Simulation summary

| Compound | Space group | System | measured | Method | Remark | Result |
|---|---|---|---|---|---|---|
| Cs3LuBr6 | R-3 | - | - | r²SCAN0 | - | calculated smallest direct gap 6.66 eV; crystallographic density D_x 3.98 g/cm³; decomposition energy (negative if stable) 4 meV/atom |
| RbLu2ScO5 | C2/m | - | - | G0W0@r²SCAN (with r²SCAN's spin-orbit coupling added) | - | smallest direct bandgap in single-shot GW (G₀W₀) with spin–orbit effects 5.42 eV; smallest vertical gap minus band gap by single-shot GW including spin-orbit effects 0.02 eV |
| CeWO3N | Cc | - | - | r²SCAN+rVV10 | - | volume 13.8 Å³/atom |
| Cu2CoMnS4 | I-42m | - | - | HSE | - | E_g (HSE06) 0.00 eV |
| zinc-blende beryllium telluride | - | - | band gap 2.8 eV (zinc blende, 300 K, indirect, optical reflection) | HSE | - | calculated band gap 2.66 eV |
| pyrite-type magnesium ditelluride | - | gap: HSE06, wavelength: 500, thickness: 500 | - | r²SCAN with independent particles and HSE06's gap, where absorption reaches 1 per μm | 0.48 eV above the gap | photon energy at which the absorption coefficient reaches 1 μm⁻¹ 2.35 eV |
| RbFeReO5 | C2/m | - | - | r²SCAN+U | - | volume 14.1 Å³/atom |
| VBeGe | P6_3/mmc | - | - | r²SCAN | - | maximum local magnetic moment 1.71 μ_B; net magnetization 0.00 T; magnitude of the spin polarisation of the Fermi-level density of states 0.0 %; ferromagnetic stabilization energy relative to the lowest competing magnetic order -196 meV per magnetic atom |
| Na4WFe2As4 | I-42m | - | - | r²SCAN+rVV10 | - | volume 20.5 Å³/atom |
| Hf2CN | Fd-3m | element: N, temperature: 1600, vacancies: 2 | - | PET-MAD, by classical dynamics | an upper limit | log₁₀ of the nitrogen self-diffusion coefficient (or its upper limit) from molecular dynamics with a universal machine-learning potential at 1600 K with 2% of N sites vacant -7.92 cm²/s |
| Cs2PdBr6 | P63mc | - | - | HSEsol | - | ΔH_f -1.12 eV atom⁻¹ |
| NiAs-type iron(II) sulfide | - | - | ordered moment 4 μB (NiAs type, for Fe) | r²SCAN | - | maximum local magnetic moment 3.25 μ_B; net magnetization 0.00 T; magnitude of the spin polarisation of the Fermi-level density of states 0.0 %; ferromagnetic stabilization energy relative to the lowest competing magnetic order -141 meV per magnetic atom |